DFT results

ScAuAl (P-62m) by HSE → density of states within about 0.2 eV of the Fermi energy 0.198 states/eV per atom
hexagonal TiMoPbC (P63mc, no. 186) by rev-vdW-DF2 → density of states within about 0.2 eV of the Fermi energy 0.396 states/eV per atom
monoclinic Sn2Cd3Se2Te3 (C2/m, no. 12), fixed Sn2Ge3Se2Te3 cell by DFT-LDA → density of states within about 0.2 eV of the Fermi energy 0.127 states/eV per atom
delta-Al3Ni2, [1-100], [0001] shear strain component = +2.25% by GGA-PBEsol → density of states within about 0.2 eV of the Fermi energy 0.264 states/eV per atom, E_strain 1.937 meV/atom, shear stress τ 2.105 GPa
rhombohedral Mo2O3 (R-3c, no. 167), [11-20] axis strained uniaxially by +2% by r²SCAN → density of states within about 0.2 eV of the Fermi energy 0.143 states/eV per atom, E_strain 3.790 meV/atom, applied uniaxial stress (σ > 0 for tension) 5.909 GPa
Ti2Zr2O (P4/mmm) by HSE → density of states within about 0.2 eV of the Fermi energy 0.581 states/eV per atom
tetragonal Ti4NbMoNi2 (P4/mmm, no. 123) by OFR2 → density of states within about 0.2 eV of the Fermi energy 0.989 states/eV per atom
MgLa2CoC (P4/mmm) by GGA-PBEsol → density of states within about 0.2 eV of the Fermi energy 0.713 states/eV per atom, Hill shear modulus 32.09 GPa, polycrystalline Young's modulus (Hill) 85.00 GPa, elastic tensor component C11 148.3 GPa, elastic tensor component C12 27.30 GPa, elastic tensor component C13 38.30 GPa
V2CTe (P63/mmc) by GGA-PBEsol → density of states within about 0.2 eV of the Fermi energy 0.930 states/eV per atom, Hill shear modulus 68.65 GPa, polycrystalline Young's modulus (Hill) 180.6 GPa, elastic tensor component C11 275.0 GPa, elastic tensor component C12 96.36 GPa, elastic tensor component C13 114.0 GPa
cubic SrPbO3 (Pm-3m, no. 221) by r²SCAN+rVV10 → density of states within about 0.2 eV of the Fermi energy 0.105 states/eV per atom
Bi4P3Se (Pm) by DFT-LDA → density of states within about 0.2 eV of the Fermi energy 0.372 states/eV per atom
tetragonal Ba2AsVN4 (P4mm, no. 99), fixed Ba2SbVN4 cell by rev-vdW-DF2 → density of states within about 0.2 eV of the Fermi energy 0.167 states/eV per atom
orthorhombic LaIrGaSi (Cmcm, no. 63) by DFT-LDA → density of states within about 0.2 eV of the Fermi energy 0.662 states/eV per atom
Au3Ni4In2 (C2/m), +1% biaxial strain in the (001) plane by GGA-PBEsol → density of states within about 0.2 eV of the Fermi energy 0.566 states/eV per atom, E_strain 2.337 meV/atom, mean biaxial stress (tension positive) 2.442 GPa
hexagonal TiMoS4 (P-6m2, no. 187), -1% equibiaxial strain in (0001) by DFT-LDA → density of states within about 0.2 eV of the Fermi energy 0.252 states/eV per atom
TaWRuNi5 (Amm2) by r²SCAN → density of states within about 0.2 eV of the Fermi energy 0.623 states/eV per atom